Computed values

Crystal	Space group	System	Method	Result
Cl2O	I41/amd	-	DFT (r2SCAN)	volume 22.7 Å³/atom
MoBrCl3	Immm	-	HSEsol	magnetic moment 0.00 μB/atom
Cs3BO3	P63/m	-	r2SCAN+rVV10	volume 22.9 Å³/atom
Cs3Sn2Br7	I4/mmm	start: r²SCAN	G0W0 from r2SCAN	least direct gap by G0W0 from r2SCAN 2.03 eV; excess of the least direct gap over the band gap by G0W0 from r2SCAN 0.00 eV